Ti2P2TeSe (Imm2, No. 44) by PET-OMat-S (machine-learned potential) => Hill-averaged shear modulus G_H 62.31 GPa, E_VRH 152.9 GPa, Poisson's ratio (Hill) 0.227, aggregate compressional wave velocity V_P 5.598 km s⁻¹, transverse elastic wave velocity in the polycrystal 3.328 km s⁻¹, Debye temperature from elastic wave velocities 419.2 K